Calculated properties

cubic Ba2AuSb (Fm-3m, #225) was studied in r²SCAN+D4, where its volume equals 34.9 Å³/atom.
trigonal InAl3P2Sb2 (P3m1, #156) was studied in hybrid DFT (HSE06), where its volume equals 26.1 Å³/atom.
Within r²SCAN-L, orthorhombic CsMgAgS2 (Cmme, #67) is found to have a volume of 27.4 Å³/atom.
monoclinic Cu2GaFeS4 (C2, #5) was studied in DFT (r2SCAN), where its volume equals 18.5 Å³/atom.